{"compound": "VS2", "space_group": "P42/mnm", "method": "hybrid DFT (HSE06)", "computed band gap [eV]": 0.00}
{"compound": "monoclinic Mg2PdAuAl", "space_group": "#15", "method": "DFT (r2SCAN)", "volume [Å³ per atom]": 18.0}
{"compound": "tetragonal Y3ScAu4", "space_group": "#123", "method": "DFT (PBEsol)", "formation energy [eV per atom]": -0.85}
{"compound": "hexagonal TaPd3", "space_group": "#194", "method": "vdW-DF3-opt2", "density of states within about 0.2 eV of the Fermi level [states/eV per atom]": 0.486}
{"compound": "tetragonal MgAg2SiS4", "space_group": "#111", "method": "DFT (r2SCAN)", "mean electron effective mass [electron masses]": 0.37}
{"compound": "Sc2S3", "space_group": "C2/m", "method": "optB88-vdW", "volume [Å³ per atom]": 20.8}
{"compound": "cubic Na3TeF", "space_group": "#221", "system": "(001) plane strained biaxially by -0.8%", "method": "DFT (PBEsol)", "volume [Å³ per atom]": 20.1}
{"compound": "TaNbPt2Au8", "space_group": "C2/m", "method": "DFT (PBEsol)", "bulk modulus [GPa]": 201}
{"compound": "Hf2InC MAX phase", "space_group": "#194", "method": "DFT (r2SCAN)", "density of states within about 0.2 eV of the Fermi level [states/eV per atom]": 0.230}
{"compound": "Sr2CaO3", "space_group": "P-3m1", "method": "hybrid DFT (HSE06)", "computed smallest direct gap [eV]": 5.042}
{"compound": "rhombohedral RuNi2Ag", "space_group": "#166", "method": "PET-OMat-S (machine-learned potential)", "formation energy [eV per atom]": 0.22}
{"compound": "monoclinic Al3PAsSb", "space_group": "#8", "method": "TASK", "mean electron effective mass [electron masses]": 0.32}